| crystal | symmetry | theory | heat of formation [eV/atom] |
|---|---|---|---|
| CsErTe₂ | P6₃/mmc, No. 194 | HSEsol | -1.59 |
| Pb₂Ti₃O₈ | P2₁/m, No. 11 | r2SCANh | -2.67 |
| ZrTa₃C₄ | Cmmm, No. 65 | r2SCAN | -0.79 |
| Ho2MgFe3 | R-3m | r2SCAN | 0.11 |
| SnTa₃S₆ | P6₃/mcm, No. 193 | r2SCAN | -1.14 |
| inverse spinel Cd₂SnO₄ | Imma, No. 74 | HSE06 | -1.34 |
| Cd5Se4S | Imm2 | r2SCAN+rVV10 | -0.73 |
| LaMg3Ga2 | P6/mmm | r2SCAN | -0.29 |